Simulation summary

- amorphous InGaZnO4 of low density (5.53 g/cm³), O atom (bonded to 2 In, 1 Ga and 1 Zn; 3.92 Å from the defect) at interstitial H (charge +1; as a hydroxyl; nearest metals Zn at 2.5 Å, In at 2.6 Å, In at 2.6 Å, In at 2.7 Å and Ga at 2.9 Å): HSE06 on r²SCAN geometries (remark: such values missed their lab check; a learned potential made the glass) C_Q (e²qQ/h) of ¹⁷O -3.43 MHz